Relaxed structures from a DFT study of these cases:
- an As vacancy with added N near the interface of Al2O3 on As-terminated GaAs(001)
- an As vacancy near the interface of Al2O3 on As-terminated GaAs(001)

They can include metastable forms and reference structures, such as a clean host or a free molecule. Learned potentials proposed many of the starting structures, and made any amorphous part.

A periodic cell (Al56As55Ga48H4NO78, charge +2), relaxed in r2SCAN:
242
Lattice="11.3358 0 0 0 11.3358 0 -0.0883 -0.3394 31.3893" pbc="T T T"
As 10.113 4.002 0.215
As 3.602 3.559 0.268
As 1.117 6.544 0.309
As 0.841 0.388 0.389
H 11.276 5.261 0.417
As 7.482 7.312 0.359
As 10.286 10.013 0.569
As 4.803 10.141 0.739
As 6.504 0.568 0.951
Ga 8.445 5.381 1.577
Ga 11.237 2.454 1.735
Ga 2.672 5.266 1.729
Ga 5.296 2.651 1.774
Ga 11.319 8.041 1.841
Ga 5.824 8.173 1.906
Ga 2.709 10.995 1.916
Ga 8.513 10.902 2.099
As 7 3.928 3.049
As 4.175 6.737 3.1
As 1.311 3.846 3.239
As 9.798 6.692 3.221
As 4.066 1.141 3.326
As 9.858 1.15 3.313
As 1.384 9.464 3.283
As 7.08 9.516 3.49
Ga 5.582 5.317 4.546
Ga 8.349 2.554 4.636
Ga 11.214 5.263 4.635
Ga 2.796 8.051 4.672
Ga 5.542 11.013 4.709
Ga 11.277 10.954 4.663
Ga 2.677 2.509 4.762
Ga 8.473 8.047 4.799
As 1.302 1.026 6.128
As 6.987 1.091 6.075
As 4.18 3.928 6.058
As 9.785 3.895 6.089
As 1.331 6.66 6.056
As 6.956 6.653 6.104
As 4.142 9.537 6.085
As 9.877 9.544 6.11
Ga 11.185 2.437 7.509
Ga 5.555 2.49 7.494
Ga 2.736 5.285 7.513
Ga 8.37 5.265 7.543
Ga 5.554 8.12 7.503
Ga 11.277 8.095 7.497
Ga 2.721 10.934 7.537
Ga 8.404 10.965 7.487
As 4.159 1.042 8.903
As 9.794 1.022 8.943
As 1.296 3.85 8.902
As 4.129 6.717 8.932
As 9.815 6.705 8.901
As 1.313 9.498 8.945
As 6.986 9.534 8.898
As 6.963 3.845 8.957
Ga 2.71 2.433 10.322
Ga 5.551 5.304 10.335
Ga 11.19 5.257 10.321
Ga 8.393 8.108 10.327
Ga 11.194 10.893 10.344
Ga 5.579 10.964 10.323
Ga 8.364 2.413 10.381
Ga 2.707 8.098 10.393
As 1.3 0.973 11.704
As 4.122 3.889 11.716
As 4.167 9.546 11.733
As 7.001 0.962 11.821
As 9.747 3.886 11.763
As 1.238 6.66 11.775
As 6.996 6.684 11.758
As 9.755 9.503 11.796
Ga 11.153 2.371 13.044
Ga 5.572 2.488 13.091
Ga 5.626 8.168 13.125
Ga 2.656 5.236 13.169
Ga 11.085 8.019 13.215
Ga 2.742 10.943 13.158
Ga 8.358 5.298 13.282
Ga 8.373 10.847 13.346
As 4.159 1.131 14.49
As 1.234 3.702 14.472
As 4.152 6.78 14.479
As 1.291 9.422 14.466
As 9.838 1.034 14.595
As 6.952 3.797 14.669
As 9.719 6.678 14.808
As 6.938 9.363 14.803
Ga 5.162 5.019 15.765
Ga 11.093 4.976 15.934
Ga 0.029 10.924 15.893
Ga 5.556 11.067 15.901
Ga 2.674 2.409 15.991
Ga 2.721 8.126 15.966
Ga 8.446 2.392 16.14
Ga 8.207 7.885 16.583
As 1.802 6.015 17.021
As 9.632 9.821 17.13
As 3.611 10.163 17.155
As 1.764 0.541 17.411
As 3.587 4.292 17.44
As 6.995 0.917 17.521
As 9.887 3.694 17.563
H 5.951 2.024 17.76
N 7.398 6.837 18.006
H 1.348 6.252 18.447
Al 8.565 5.495 18.59
Al 10.11 9.88 19.428
Al 4.318 10.28 19.467
O 9.818 6.179 19.635
Al 6.589 7.396 19.562
O 11 8.372 19.942
O 5.191 8.743 19.861
O 5.364 0.311 20.074
O 8.144 4.507 20.148
O 8.493 10.206 20.107
O 2.788 2.022 20.212
O 2.351 7.538 20.169
O 2.663 10.358 20.165
Al 7.32 0.168 20.282
O 5.258 6.271 20.324
Al 1.544 0.612 20.378
O 5.527 3.272 20.373
Al 1.294 9.108 20.36
O 0.138 10.696 20.383
O 8.292 1.668 20.491
Al 4.498 1.822 20.55
O 0.322 2.004 20.559
O 0.428 4.68 20.563
Al 4.084 7.571 20.604
O 2.926 4.728 20.742
Al 1.632 5.961 20.714
Al 7.298 3.148 20.768
Al 9.938 4.813 20.826
O 7.829 7.799 20.771
Al 1.598 3.315 20.881
Al 9.676 7.467 20.886
Al 4.681 4.747 21.073
Al 10.038 1.706 21.219
Al 7.949 9.272 21.838
O 9.728 3.32 21.979
O 9.824 6.093 22.114
O 9.692 8.952 22.123
O 1.161 9.103 22.134
O 7.262 10.957 22.094
O 1.833 0.654 22.246
O 4.452 1.723 22.319
Al 11.024 10.173 22.341
O 10.207 0.454 22.447
O 1.422 6.417 22.441
O 3.883 7.749 22.35
O 7.06 2.94 22.548
O 1.551 3.483 22.828
O 4.911 4.575 22.801
Al 3.459 0.412 22.993
Al 2.185 7.955 22.95
O 4.193 10.26 22.965
O 6.766 8.568 23.157
Al 5.022 8.832 23.23
Al 5.507 2.638 23.405
Al 8.627 3.1 23.352
Al 1.411 1.843 23.517
Al 1.382 5.103 23.62
Al 7.57 0.262 23.724
Al 9.596 5.971 23.824
O -0.051 10.387 24.147
O 8.699 1.591 24.185
O 6.071 0.972 24.343
O 8.565 4.542 24.322
O 8.818 7.41 24.433
Al 10.11 0.451 24.467
O 2.792 1.164 24.469
Al 4.663 5.092 24.534
O 2.822 5.635 24.537
O 8.724 10.454 24.533
O 0.026 1.854 24.556
O 11.165 5.399 24.577
O 2.14 8.501 24.624
Al 6.805 7.687 24.791
O 5.018 3.36 24.911
O 4.988 8.248 24.903
O 6.345 5.954 24.992
Al 9.175 8.918 25.302
Al 0.85 9.54 25.34
Al 7.561 4.908 25.785
Al 3.554 9.017 25.766
O 4.305 10.617 25.937
Al 5.666 0.391 25.968
Al 2.903 0.558 26.148
O 7.637 8.532 26.245
O 10.794 8.779 26.244
Al 0.051 2.019 26.321
Al 2.779 6.065 26.314
Al 10.878 5.153 26.378
O 1.958 10.364 26.369
O 10.361 0.572 26.472
O 4.185 5.06 26.463
O 9.048 5.62 26.592
Al 4.782 3.415 26.685
O 4.514 1.546 26.816
O 1.754 1.879 26.811
O 7.036 0.079 26.912
O 10.697 3.505 26.925
O 6.621 3.861 26.938
O 1.174 5.656 26.915
O 3.214 7.702 26.939
Al 7.773 8.413 27.971
Al 11.176 8.723 28.057
Al 10.375 0.368 28.236
O 3.794 3.166 28.417
Al 8.886 5.65 28.368
Al 1.795 2.391 28.548
O 7.493 6.749 28.513
Al 6.986 0.146 28.623
O 9.471 8.64 28.586
O 0.23 10.383 28.644
Al 4.493 1.412 28.718
O 11.222 1.822 28.75
Al 6.873 3.58 28.699
O 10.594 5.526 28.68
O 1.079 7.642 28.663
Al 3.002 7.729 28.731
Al 1.09 5.766 28.834
Al 10.609 3.579 28.91
O 8.57 3.989 28.885
O 5.186 -0.225 28.99
O 6.289 1.946 28.986
O 8.853 0.073 29.103
O 2.703 0.913 29.076
O 1.116 3.931 29.095
O 2.941 5.927 29.09
O 7.181 9.558 29.207
O 4.889 7.816 29.269
O 5.713 4.864 29.378
O 2.967 9.45 29.359
Al 1.781 10.772 29.535
Al 3.945 4.509 29.618
Al 6.138 6.581 29.724
Al 4.772 9.567 29.726
Al 8.872 9.778 29.905
H 6.799 0.396 30.884

A periodic cell (Al56As55Ga48H4NO78), relaxed in r2SCAN:
242
Lattice="11.3358 0 0 0 11.3358 0 -0.0883 -0.3394 31.3893" pbc="T T T"
As 9.582 3.443 0.169
As 3.635 3.557 0.265
As 1.146 6.567 0.305
As 0.852 0.395 0.394
As 7.506 7.287 0.352
H 0.071 5.507 0.49
As 10.296 10.019 0.558
As 4.828 10.143 0.739
As 6.532 0.581 0.944
Ga 8.521 5.281 1.471
Ga 11.144 2.485 1.709
Ga 2.684 5.263 1.724
Ga 5.338 2.669 1.779
Ga 0.004 8.055 1.848
Ga 5.852 8.157 1.896
Ga 2.722 10.997 1.908
Ga 8.536 10.916 2.097
As 7.024 3.946 3.06
As 4.197 6.723 3.097
As 1.295 3.835 3.198
As 9.801 6.668 3.169
As 4.082 1.146 3.312
As 9.89 1.121 3.347
As 1.397 9.473 3.289
As 7.096 9.515 3.477
Ga 5.594 5.299 4.548
Ga 8.356 2.536 4.624
Ga 11.221 5.263 4.602
Ga 2.664 2.505 4.729
Ga 2.812 8.044 4.658
Ga 11.286 10.934 4.687
Ga 5.551 11.007 4.696
Ga 8.486 8.017 4.761
As 4.169 3.915 6.05
As 1.337 6.652 6.047
As 1.316 1.021 6.132
As 6.991 1.082 6.074
As 9.797 3.89 6.076
As 6.967 6.648 6.1
As 4.154 9.531 6.081
As 9.877 9.511 6.108
Ga 11.194 2.435 7.499
Ga 5.555 2.48 7.482
Ga 2.739 5.275 7.504
Ga 8.383 5.256 7.53
Ga 5.568 8.114 7.497
Ga 11.284 8.077 7.494
Ga 2.736 10.927 7.533
Ga 8.409 10.948 7.476
As 4.165 1.038 8.908
As 9.798 1.013 8.935
As 1.298 3.845 8.904
As 6.966 3.84 8.949
As 4.135 6.711 8.928
As 9.82 6.693 8.904
As 1.317 9.491 8.94
As 6.994 9.528 8.903
Ga 2.714 2.425 10.321
Ga 11.198 5.248 10.322
Ga 5.561 5.299 10.33
Ga 8.403 8.101 10.331
Ga 11.199 10.885 10.34
Ga 5.586 10.958 10.325
Ga 8.37 2.408 10.371
Ga 2.711 8.089 10.386
As 1.298 0.97 11.708
As 4.127 3.888 11.717
As 4.162 9.544 11.731
As 7.009 0.96 11.821
As 9.746 3.884 11.762
As 1.239 6.655 11.777
As 6.998 6.684 11.765
As 9.764 9.498 11.804
Ga 11.146 2.365 13.046
Ga 5.577 2.483 13.088
Ga 5.63 8.181 13.126
Ga 2.661 5.232 13.169
Ga 11.096 8.007 13.224
Ga 2.737 10.933 13.161
Ga 8.372 5.302 13.286
Ga 8.381 10.848 13.352
As 4.166 1.121 14.489
As 1.239 3.693 14.472
As 4.159 6.777 14.482
As 1.289 9.418 14.487
As 9.859 1.025 14.605
As 6.962 3.792 14.667
As 9.722 6.679 14.829
As 6.953 9.353 14.801
Ga 5.174 5.014 15.759
Ga 11.1 4.967 15.93
Ga -0.005 10.86 15.936
Ga 5.575 11.061 15.896
Ga 2.677 2.391 15.987
Ga 2.729 8.119 15.97
Ga 8.446 2.374 16.142
Ga 8.276 7.925 16.623
As 1.814 5.996 17.024
As 9.448 10.025 17.156
As 3.621 10.161 17.152
As 1.763 0.528 17.411
As 3.605 4.272 17.433
As 6.957 0.953 17.542
As 9.884 3.69 17.562
H 5.869 2.047 17.727
N 7.408 6.84 18.006
H 1.36 6.213 18.457
Al 8.566 5.495 18.584
Al 10.101 9.89 19.396
Al 4.321 10.288 19.46
O 9.825 6.177 19.625
Al 6.595 7.399 19.554
O 10.994 8.379 19.916
O 5.198 8.75 19.853
O 5.355 0.319 20.084
O 2.356 7.542 20.15
O 8.489 10.209 20.132
O 2.791 2.031 20.207
O 8.148 4.512 20.152
O 2.666 10.353 20.155
Al 7.317 0.178 20.28
O 5.258 6.279 20.322
Al 1.29 9.111 20.338
Al 1.55 0.61 20.361
O 5.532 3.288 20.387
O 0.142 10.695 20.371
O 8.29 1.677 20.508
Al 4.5 1.837 20.549
O 0.325 2.004 20.57
O 0.433 4.681 20.559
Al 4.087 7.582 20.593
O 2.933 4.73 20.734
Al 1.64 5.963 20.691
Al 7.301 3.159 20.783
Al 9.941 4.815 20.82
O 7.828 7.8 20.767
Al 1.602 3.317 20.878
Al 9.674 7.473 20.868
Al 4.684 4.762 21.086
Al 10.037 1.708 21.227
Al 7.952 9.281 21.829
O 9.731 3.326 21.986
O 9.818 6.1 22.099
O 9.692 8.94 22.112
O 1.159 9.096 22.111
O 7.25 10.963 22.098
O 1.86 0.648 22.229
O 4.458 1.745 22.321
O 3.885 7.759 22.338
Al 11.02 10.16 22.32
O 10.196 0.433 22.428
O 1.443 6.417 22.418
O 7.064 2.971 22.566
O 1.564 3.486 22.82
O 4.907 4.605 22.817
Al 2.186 7.958 22.936
O 4.222 10.268 22.937
Al 3.483 0.416 22.988
O 6.769 8.566 23.153
Al 5.028 8.832 23.225
Al 5.508 2.656 23.418
Al 8.635 3.117 23.37
Al 1.435 1.838 23.492
Al 1.395 5.113 23.607
Al 7.562 0.268 23.725
Al 9.601 5.994 23.81
O -0.065 10.357 24.126
O 8.704 1.59 24.169
O 6.067 0.988 24.344
O 8.585 4.562 24.339
Al 10.109 0.433 24.442
O 8.819 7.424 24.43
O 2.804 1.165 24.46
O 0.039 1.798 24.494
O 11.182 5.45 24.533
O 8.714 10.454 24.526
Al 4.664 5.109 24.564
O 2.806 5.64 24.558
O 2.139 8.511 24.604
Al 6.811 7.691 24.794
O 5.004 3.369 24.92
O 4.984 8.242 24.894
O 6.367 5.96 25.013
Al 9.176 8.928 25.309
Al 0.844 9.538 25.332
Al 7.595 4.928 25.824
Al 3.545 9.017 25.76
O 4.302 10.614 25.914
Al 5.652 0.399 25.968
Al 2.898 0.565 26.147
O 7.636 8.541 26.246
O 10.791 8.793 26.245
Al 0.04 2.02 26.253
Al 10.888 5.119 26.313
O 1.96 10.363 26.35
Al 2.754 6.054 26.351
O 10.367 0.564 26.451
O 4.188 5.08 26.461
O 9.098 5.656 26.621
Al 4.784 3.428 26.703
O 10.682 3.492 26.722
O 4.492 1.543 26.806
O 1.726 1.866 26.804
O 7.022 0.083 26.905
O 6.624 3.873 26.941
O 1.136 5.653 26.946
O 3.192 7.709 26.932
Al 7.774 8.416 27.976
Al 11.171 8.752 28.061
Al 10.358 0.409 28.225
O 3.832 3.191 28.393
Al 8.915 5.645 28.4
Al 1.678 2.372 28.546
O 7.502 6.751 28.505
Al 6.97 0.165 28.62
O 9.468 8.658 28.584
O 0.224 10.417 28.633
Al 4.466 1.434 28.719
Al 6.856 3.593 28.72
O 1.061 7.654 28.658
Al 2.984 7.737 28.729
O 11.178 1.873 28.765
O 8.53 4.017 28.902
O 10.58 5.485 28.873
Al 1.062 5.763 28.88
O 5.163 -0.213 28.983
O 6.271 1.95 28.968
O 2.93 5.928 29.049
O 8.839 0.078 29.075
O 2.67 0.937 29.068
O 1.119 3.922 29.188
O 7.17 9.567 29.201
Al 10.579 3.597 29.347
O 4.879 7.823 29.263
O 5.698 4.887 29.375
O 2.957 9.46 29.354
Al 3.934 4.517 29.609
Al 1.77 10.784 29.553
Al 6.145 6.594 29.724
Al 4.766 9.575 29.727
Al 8.864 9.799 29.903
H 6.824 0.413 30.878

A periodic cell (Al56As55Ga48H4NO78, charge +1, net moment 1 μB), relaxed in r2SCAN:
242
Lattice="11.3358 0 0 0 11.3358 0 -0.0883 -0.3394 31.3893" pbc="T T T"
As 10.039 3.919 0.189
As 3.606 3.555 0.262
As 1.106 6.536 0.284
As 0.842 0.389 0.387
H 11.326 5.368 0.409
As 7.484 7.306 0.357
As 10.287 10.014 0.566
As 4.806 10.14 0.741
As 6.506 0.568 0.951
Ga 8.448 5.363 1.565
Ga 11.219 2.451 1.735
Ga 2.665 5.261 1.72
Ga 5.298 2.652 1.775
Ga 11.32 8.038 1.834
Ga 5.825 8.167 1.907
Ga 2.708 10.995 1.915
Ga 8.514 10.9 2.1
As 6.997 3.928 3.047
As 4.172 6.729 3.09
As 1.304 3.844 3.225
As 9.797 6.687 3.204
As 4.064 1.141 3.321
As 9.86 1.141 3.316
As 1.383 9.46 3.274
As 7.08 9.513 3.488
Ga 5.578 5.313 4.545
Ga 8.347 2.549 4.634
Ga 11.212 5.263 4.627
Ga 2.798 8.05 4.666
Ga 11.28 10.944 4.665
Ga 5.541 11.011 4.707
Ga 2.669 2.509 4.755
Ga 8.474 8.035 4.791
As 1.327 6.662 6.05
As 1.3 1.024 6.126
As 6.982 1.092 6.071
As 4.171 3.927 6.053
As 9.782 3.897 6.083
As 6.954 6.651 6.099
As 4.139 9.537 6.081
As 9.879 9.531 6.104
Ga 11.184 2.439 7.505
Ga 5.551 2.49 7.493
Ga 2.731 5.287 7.508
Ga 8.369 5.265 7.543
Ga 5.554 8.12 7.5
Ga 11.277 8.091 7.506
Ga 2.72 10.935 7.538
Ga 8.405 10.959 7.474
As 4.151 1.048 8.905
As 9.788 1.018 8.93
As 1.287 3.859 8.897
As 4.121 6.724 8.925
As 9.809 6.703 8.907
As 6.988 9.538 8.888
As 6.957 3.849 8.957
As 1.313 9.501 8.95
Ga 2.701 2.444 10.32
Ga 5.542 5.313 10.331
Ga 11.188 5.253 10.333
Ga 8.389 8.116 10.331
Ga 11.187 10.898 10.345
Ga 5.585 10.968 10.314
Ga 8.362 2.405 10.37
Ga 2.714 8.102 10.403
As 1.291 0.988 11.701
As 4.114 3.9 11.715
As 4.191 9.552 11.732
As 6.993 0.97 11.82
As 9.744 3.858 11.759
As 1.23 6.671 11.776
As 6.985 6.693 11.755
As 9.75 9.511 11.8
Ga 11.144 2.355 13.08
Ga 5.563 2.497 13.092
Ga 2.756 10.958 13.127
Ga 2.65 5.248 13.168
Ga 8.357 5.287 13.244
Ga 11.09 8.029 13.228
Ga 5.643 8.181 13.157
Ga 8.364 10.855 13.349
As 1.282 9.503 14.431
As 4.14 1.155 14.491
As 1.221 3.721 14.479
As 4.126 6.812 14.483
As 9.801 1.031 14.639
As 6.928 3.824 14.663
As 9.665 6.674 14.761
As 6.955 9.395 14.844
Ga 5.134 5.053 15.765
Ga 11.066 5.021 15.906
Ga 2.66 8.175 15.943
Ga -0.034 10.912 15.933
Ga 5.528 11.087 15.901
Ga 2.653 2.431 16.006
Ga 8.422 2.439 16.141
Ga 8.262 7.934 16.613
As 1.753 6.075 17.012
As 10.341 9.112 17.179
As 3.595 10.177 17.159
As 1.749 0.557 17.418
As 3.55 4.338 17.437
As 6.985 0.939 17.517
As 9.882 3.729 17.554
H 5.962 2.039 17.805
N 7.4 6.864 18.014
H 1.301 6.32 18.439
Al 8.562 5.523 18.594
Al 10.154 9.83 19.402
Al 4.324 10.287 19.461
Al 6.595 7.412 19.567
O 9.798 6.199 19.662
O 5.198 8.752 19.871
O 8.542 10.223 20.041
O 5.374 0.317 20.065
O 11.027 8.343 20.1
Al 7.351 0.165 20.234
O 2.792 2.041 20.212
O 8.139 4.512 20.15
O 2.365 7.552 20.186
O 2.684 10.371 20.182
O 5.265 6.279 20.338
Al 1.548 0.622 20.353
O 5.523 3.278 20.371
Al 1.315 9.119 20.391
O 0.155 10.689 20.378
O 8.298 1.675 20.482
Al 4.501 1.822 20.544
O 0.323 2.014 20.548
O 0.421 4.694 20.569
Al 4.094 7.579 20.618
O 2.916 4.749 20.749
Al 1.617 5.985 20.715
Al 7.295 3.149 20.759
Al 9.928 4.82 20.829
O 7.823 7.821 20.792
Al 1.596 3.329 20.877
Al 9.671 7.468 20.938
Al 4.674 4.753 21.068
Al 10.041 1.709 21.21
Al 7.944 9.273 21.864
O 9.729 3.321 21.978
O 9.808 6.082 22.141
O 7.282 10.958 22.064
O 1.83 0.672 22.236
O 9.67 8.966 22.179
O 1.193 9.141 22.169
O 4.453 1.721 22.314
Al 11.025 10.176 22.339
O 10.214 0.461 22.443
O 1.412 6.432 22.45
O 3.89 7.752 22.367
O 7.058 2.94 22.541
O 1.544 3.494 22.83
O 4.906 4.57 22.8
Al 3.448 0.416 22.983
Al 2.19 7.96 22.964
O 4.19 10.267 22.99
O 6.762 8.585 23.18
Al 5.018 8.839 23.248
Al 8.624 3.103 23.345
Al 5.502 2.645 23.396
Al 1.404 1.851 23.512
Al 1.375 5.112 23.624
Al 7.571 0.266 23.703
Al 9.59 5.965 23.849
O 8.697 1.594 24.176
O -0.054 10.398 24.153
O 6.075 0.97 24.334
O 8.558 4.534 24.33
O 8.806 7.407 24.447
Al 10.108 0.458 24.462
O 2.786 1.168 24.465
Al 4.658 5.091 24.534
O 2.819 5.639 24.539
O 8.716 10.463 24.532
O 0.023 1.862 24.556
O 11.162 5.402 24.595
O 2.137 8.496 24.641
Al 6.801 7.689 24.805
O 5.019 3.359 24.909
O 4.985 8.249 24.918
O 6.341 5.954 24.995
Al 9.171 8.927 25.296
Al 0.847 9.546 25.34
Al 7.555 4.904 25.789
Al 3.55 9.023 25.776
O 4.306 10.622 25.941
Al 5.669 0.394 25.962
Al 2.904 0.564 26.144
O 7.634 8.544 26.25
O 10.789 8.786 26.244
Al 0.05 2.024 26.322
Al 2.779 6.068 26.319
Al 10.879 5.156 26.4
O 1.959 10.369 26.367
O 10.359 0.577 26.473
O 4.184 5.06 26.459
O 9.043 5.62 26.592
Al 4.78 3.415 26.684
O 4.515 1.549 26.813
O 1.754 1.886 26.809
O 7.035 0.088 26.914
O 10.694 3.505 26.934
O 6.615 3.859 26.939
O 1.179 5.657 26.924
O 3.217 7.705 26.945
Al 7.773 8.42 27.974
Al 11.175 8.727 28.055
Al 10.376 0.372 28.236
O 3.793 3.169 28.414
Al 8.882 5.655 28.368
Al 1.792 2.393 28.548
O 7.49 6.755 28.511
Al 6.984 0.151 28.626
O 9.471 8.643 28.587
O 0.231 10.385 28.64
Al 4.491 1.415 28.718
O 11.23 1.821 28.75
Al 6.868 3.584 28.702
O 10.593 5.53 28.668
O 1.08 7.649 28.659
Al 3.002 7.733 28.734
Al 10.609 3.578 28.927
O 8.561 3.999 28.883
Al 1.092 5.772 28.852
O 5.185 -0.222 28.991
O 6.287 1.949 28.987
O 8.854 0.077 29.1
O 2.702 0.914 29.071
O 1.116 3.933 29.1
O 2.947 5.929 29.084
O 7.182 9.565 29.209
O 4.889 7.822 29.271
O 5.71 4.869 29.375
O 2.967 9.453 29.36
Al 1.779 10.775 29.539
Al 3.944 4.511 29.618
Al 6.138 6.585 29.727
Al 4.771 9.572 29.73
Al 8.873 9.784 29.908
H 6.804 0.394 30.884

A periodic cell (Al56As55Ga48H4NO78, charge -2), relaxed in r2SCAN:
242
Lattice="11.3358 0 0 0 11.3358 0 -0.0883 -0.3394 31.3893" pbc="T T T"
As 9.608 3.437 0.243
As 3.667 3.578 0.289
As 1.17 6.593 0.3
As 7.523 7.278 0.325
As 1.07 0.51 0.428
H 0.108 5.536 0.55
As 10.266 10.068 0.501
As 4.919 10.175 0.719
As 6.615 0.63 0.91
Ga 8.573 5.32 1.494
Ga 11.298 2.493 1.666
Ga 2.756 5.331 1.721
Ga 5.427 2.713 1.76
Ga 0.007 8.175 1.771
Ga 5.93 8.214 1.892
Ga 2.871 11.109 1.884
Ga 8.609 10.949 2.051
As 7.1 3.994 3.077
As 4.28 6.787 3.102
As 1.382 3.898 3.197
As 9.893 6.737 3.154
As 1.494 9.548 3.226
As 4.218 1.212 3.336
As 9.984 1.164 3.312
As 7.181 9.577 3.472
Ga 8.484 2.591 4.611
Ga -0.013 5.346 4.591
Ga 5.692 5.376 4.556
Ga 2.891 8.142 4.635
Ga 0.064 11.003 4.649
Ga 2.78 2.584 4.72
Ga 8.597 8.099 4.744
Ga 5.675 11.079 4.711
As 1.445 6.738 6.042
As 1.425 1.1 6.117
As 7.119 1.159 6.083
As 4.277 3.995 6.059
As 9.909 3.972 6.07
As 7.087 6.74 6.097
As 4.258 9.612 6.077
As 9.995 9.593 6.097
Ga -0.008 2.534 7.491
Ga 5.687 2.572 7.485
Ga 2.863 5.379 7.505
Ga 8.518 5.358 7.527
Ga 0.068 8.172 7.49
Ga 5.696 8.217 7.491
Ga 2.862 11.031 7.526
Ga 8.545 11.038 7.481
As 4.293 1.142 8.918
As 9.93 1.122 8.93
As 1.433 3.947 8.914
As 7.092 3.96 8.939
As 4.28 6.811 8.92
As 9.965 6.786 8.923
As 1.452 9.588 8.929
As 7.118 9.636 8.918
Ga 2.872 2.556 10.345
Ga 5.703 5.414 10.347
Ga 8.53 8.197 10.333
Ga 0.015 11.005 10.318
Ga 8.514 2.548 10.351
Ga 0.038 5.369 10.362
Ga 2.873 8.206 10.369
Ga 5.728 11.09 10.356
As 1.445 1.09 11.703
As 4.299 9.656 11.745
As 7.128 1.171 11.82
As 4.285 4.02 11.763
As 9.885 4.009 11.768
As 1.497 6.748 11.799
As 7.131 6.794 11.793
As 9.918 9.613 11.759
Ga -0.022 2.509 13.039
Ga -0.025 8.129 13.122
Ga 5.745 2.696 13.203
Ga 5.719 8.259 13.165
Ga 8.541 11.036 13.234
Ga 2.888 11.072 13.168
Ga 2.929 5.381 13.311
Ga 8.49 5.389 13.327
As 4.301 1.272 14.515
As 1.403 3.821 14.492
As 1.431 9.543 14.461
As 10.011 1.138 14.555
As 7.094 9.604 14.649
As 4.49 6.832 14.726
As 9.963 6.804 14.701
As 7.062 4.021 14.841
Ga 5.702 -0.145 15.901
Ga 11.232 5.084 15.936
Ga 2.883 8.23 15.914
Ga 0.186 11.035 15.914
Ga 2.86 2.573 16.045
Ga 8.567 2.467 16.076
Ga 8.565 8.273 16.206
Ga 5.767 5.495 16.572
As 1.92 6.132 17.023
As 3.733 10.252 17.118
As 9.616 10.281 17.128
As 1.916 0.647 17.413
As 10.004 3.729 17.524
As 3.683 4.426 17.535
As 7.059 1.062 17.555
H 5.957 2.142 17.738
N 6.863 6.202 18.051
H 1.359 6.369 18.41
Al 8.399 5.283 18.536
Al 10.027 9.825 19.365
Al 4.234 10.177 19.447
O 9.606 6.092 19.567
Al 6.368 7.126 19.551
O 5.041 8.6 19.839
O 10.87 8.283 19.882
O 5.278 0.215 20.065
O 8.105 4.305 20.132
O 8.382 10.093 20.057
O 2.566 10.229 20.138
Al 7.241 0.087 20.223
O 2.216 7.439 20.198
O 2.695 1.935 20.255
Al 1.168 9.01 20.343
Al 1.468 0.506 20.386
O 5.431 3.178 20.408
O 0.054 10.593 20.385
O 0.303 4.596 20.548
O 5.07 6.164 20.455
O 8.214 1.557 20.562
Al 4.409 1.719 20.552
O 0.231 1.896 20.598
Al 3.933 7.494 20.649
O 7.661 7.688 20.649
Al 1.514 5.86 20.723
Al 7.198 3.024 20.799
O 2.784 4.611 20.793
Al 9.817 4.719 20.784
Al 9.518 7.378 20.797
Al 1.483 3.221 20.892
Al 4.532 4.619 21.117
Al 9.946 1.611 21.267
Al 7.796 9.159 21.75
O 9.662 3.233 22.017
O 9.69 6.018 22.053
O 9.531 8.826 22.052
O 1.017 8.982 22.121
O 7.153 10.848 22.057
O 1.782 0.537 22.255
O 4.381 1.65 22.325
Al 10.87 10.023 22.324
O 10.097 0.309 22.442
O 1.326 6.315 22.447
O 3.742 7.686 22.387
O 6.974 2.897 22.581
O 1.443 3.387 22.848
O 4.783 4.467 22.843
O 4.149 10.193 22.935
Al 3.409 0.337 23.015
Al 2.048 7.863 22.968
O 6.654 8.437 23.103
Al 4.921 8.742 23.233
Al 5.414 2.584 23.425
Al 8.549 3.036 23.383
Al 1.344 1.733 23.509
Al 1.308 5.015 23.637
Al 7.46 0.17 23.686
Al 9.519 5.922 23.776
O 11.1 10.177 24.145
O 8.605 1.493 24.154
O 5.972 0.891 24.323
O 8.506 4.497 24.332
O 8.752 7.356 24.41
Al 9.991 0.315 24.451
O 2.732 1.102 24.476
O -0.05 1.63 24.503
O 11.092 5.397 24.523
O 8.587 10.362 24.52
Al 4.582 5.022 24.584
O 2.719 5.552 24.581
O 2.036 8.433 24.626
Al 6.734 7.621 24.778
O 4.971 3.293 24.947
O 4.908 8.187 24.907
O 6.293 5.891 24.995
Al 9.111 8.852 25.308
Al 0.738 9.449 25.367
Al 7.533 4.877 25.822
Al 3.455 8.956 25.771
O 4.213 10.55 25.929
Al 5.569 0.331 25.963
Al 2.814 0.512 26.175
O 7.562 8.458 26.228
Al 11.259 1.913 26.257
Al 10.81 5.054 26.303
O 10.701 8.713 26.298
O 1.867 10.309 26.335
Al 2.686 5.983 26.389
O 10.258 0.456 26.483
O 4.136 5.022 26.455
O 10.583 3.416 26.621
O 9.032 5.601 26.624
Al 4.747 3.372 26.724
O 4.419 1.486 26.795
O 1.615 1.805 26.802
O 6.948 0.024 26.888
O 6.583 3.829 26.947
O 1.054 5.586 26.947
O 3.121 7.651 26.944
Al 7.694 8.347 27.96
Al 11.083 8.701 28.128
Al 10.255 0.308 28.273
O 3.852 3.161 28.389
Al 8.854 5.594 28.405
Al 1.527 2.279 28.549
O 7.432 6.683 28.493
Al 6.899 0.115 28.605
O 9.363 8.604 28.608
Al 4.41 1.4 28.708
Al 6.813 3.543 28.726
O 0.999 7.601 28.673
O 0.181 10.367 28.678
O 11.044 1.82 28.754
Al 2.928 7.688 28.751
O 6.233 1.9 28.947
O 8.491 3.957 28.917
O 10.517 5.431 28.884
Al 0.999 5.702 28.893
O 5.099 -0.24 28.977
O 2.617 0.9 28.998
O 2.871 5.856 28.996
O 8.723 -0.041 29.095
O 1.038 3.848 29.186
O 7.003 9.471 29.163
O 4.81 7.739 29.289
Al 10.488 3.555 29.412
O 5.673 4.84 29.378
O 2.939 9.415 29.365
Al 3.908 4.479 29.604
Al 1.759 10.75 29.591
Al 4.788 9.516 29.707
Al 6.102 6.539 29.751
Al 8.681 9.668 29.994
H 6.911 0.474 30.848
